First-principles data

At the r²SCAN+D4 level, As8Se3 in R-3m shows a B0 of 38 GPa.
At the r²SCAN+U level, Sr2VO(PO4)2 in Cc shows a B0 of 106 GPa.
At the DFT (r2SCAN) level, Mo3CoB3 in Cmcm shows a B0 of 327 GPa.
According to r²SCAN+U, Cr6O11 in P-1 has a B0 of 222 GPa.
At the r²SCAN+rVV10 level, Pb6Te5 in C2/m shows a B0 of 31 GPa.
At the r²SCAN+U level, KO3 (potassium ozonide) in I4/mcm shows a B0 of 22 GPa.
According to DFT (r2SCAN), Ho2CdH2 in I4/mmm has a B0 of 74 GPa.
According to DFT (r2SCAN), Sc3MgRh4 in Im-3m has a B0 of 145 GPa.